Computed values

We ran r²SCAN ΔSCF on r²SCAN+rVV10 geometries on an F atom (bonded to 2 Al of the surface) of reacted F2 (split into 2 × F (on Al)) on clean (10-10)-oriented AlN surface (coverage 1.08 per nm²) (remark: not checked against measurements; other products may be lower) and found that its core-level F 1s binding-energy shift (relative to F bonded to F in gaseous F2) is -5.04 eV, its initial-state part of the F 1s shift (relative to F bonded to F in gaseous F2) is -2.54 eV and its final-state (screening) part of the F 1s shift (relative to F bonded to F in gaseous F2) is -2.50 eV.
We ran r²SCAN ΔSCF on r²SCAN+rVV10 geometries on an F atom (in F4W; bonded to W; accepting an H bond from O; one of 2 alike) of the adsorbed product of the step O-H* + O-WF5* → (O)2WF4* + HF (earlier: WF6 binds at O-H and loses F as HF) on SiO2(101) (α-cristobalite, single SiOH: 4.9 nm⁻²) (coverage 0.61 per nm²) (remark: not checked against measurements; the product may have lower forms; less sure, as electrons probably drifted into a level that the hole pulls down) and found that its core-level F 1s binding-energy shift (relative to F bonded to W in gaseous WF6) is -1.50 eV and its final-state (screening) part of the F 1s shift (relative to F bonded to W in gaseous WF6) is -0.95 eV.
We ran r²SCAN ΔSCF on r²SCAN+rVV10 geometries on an F atom (bonded to W; F-W 1.85 Å) of intact adsorbed WF6 on bare monoclinic ZrO2(-111) (coverage 0.75 per nm²) (remark: not checked against measurements; at best metastable, as a reacted form is lower; less sure, as electrons probably drifted into a level that the hole pulls down) and found that its core-level F 1s binding-energy shift (relative to F bonded to W in gaseous WF6) is -2.82 eV and its final-state (screening) part of the F 1s shift (relative to F bonded to W in gaseous WF6) is -1.38 eV.
We ran PBEsol ΔSCF on r²SCAN+rVV10 geometries on an F atom (bonded to Si) of intact adsorbed SiF4 on amorphous HfO2 with 6.7 F per nm² (coverage 0.84 per nm²) (remark: not checked against measurements; one small patch, and a learned potential made the glass; the surface is metastable, as it has a lower form; a bond of the surface opens) and found that its core-level F 1s binding-energy shift (relative to F bonded to Si in gaseous SiF4) is -2.49 eV.
We ran r²SCAN ΔSCF on r²SCAN+rVV10 geometries on an F atom (bonded to Ta; F-Ta 1.84 Å) of intact adsorbed TaF5 on clean Cu(111) (coverage 1.14 per nm²) (remark: not checked against measurements; a charge-transfer final state, so the main line may lie higher) and found that its core-level F 1s binding-energy shift (relative to F bonded to Ta in gaseous TaF5, a mean over 5 such atoms, after adding the adsorbate-free surface's work function) is -2.58 eV and its final-state (screening) part of the F 1s shift (relative to F bonded to Ta in gaseous TaF5, a mean over 5 such atoms, after adding the adsorbate-free surface's work function) is -2.43 eV.
When the Bi–F complex (Bi_Ge–F_i) in alpha-germanium (at the measured lattice, charge 0, atom: F with 4 Ge at 1.94 to 2.51 Å, part of the defect) is calculated with PBEsol ΔSCF on r²SCAN geometries (remark: such values missed their lab check, which had only other elements; one k-point can split like atoms by about 0.3 eV), the core-level F 1s binding-energy shift (relative to interstitial F at charge -1) is 1.25 eV.
When an F atom (bonded to Si of the surface; one of 2 alike) of reacted CHF3 (split into CHF (on N) and 2 × F (on Si)) on beta-Si3N4 (0001) (clean surface) (coverage 0.67 per nm²) is calculated with r²SCAN ΔSCF on r²SCAN+rVV10 geometries (remark: not checked against measurements; the surface is metastable, as it has a lower form; other products may be lower), the core-level F 1s binding-energy shift (relative to F bonded to C in gaseous CHF3) is -3.19 eV, the initial-state part of the F 1s shift (relative to F bonded to C in gaseous CHF3) is -1.18 eV and the final-state (screening) part of the F 1s shift (relative to F bonded to C in gaseous CHF3) is -2.01 eV.
We ran PBEsol ΔSCF on r²SCAN+rVV10 geometries on an F atom (in F5W; bonded to W; F-W 1.83 Å; one of 2 alike) of reacted WF6 (split into F5W (on In and O) and F (on In)) on In2O3(111) (bixbyite, clean surface) (coverage 0.56 per nm²) (remark: not checked against measurements; other products may be lower; less sure, as electrons probably drifted into a level that the hole pulls down) and found that its core-level F 1s binding-energy shift (relative to F bonded to W in gaseous WF6) is -1.83 eV.
When an F atom (bonded to C; one of 2 alike) of intact adsorbed CF2 on clean (0001)-oriented α-Al2O3 surface (coverage 0.73 per nm²) is calculated with HSE06 ΔSCF on r²SCAN+rVV10 geometries (remark: not checked against measurements; at best metastable, as a reacted form is lower; less sure, as electrons probably drifted into a level that the hole pulls down), the core-level F 1s binding-energy shift (relative to F bonded to C in gaseous CF2) is -1.75 eV.
We ran PBEsol ΔSCF on r²SCAN+rVV10 geometries on an F atom (bonded to C, and to Mo of the surface) of intact adsorbed CF2 on Mo(110), with half a layer of O in threefold hollows (2×1) (coverage 0.89 per nm²) (remark: not checked against measurements) and found that its core-level F 1s binding-energy shift (relative to F bonded to C in gaseous CF2, after adding the adsorbate-free surface's work function) is -4.90 eV.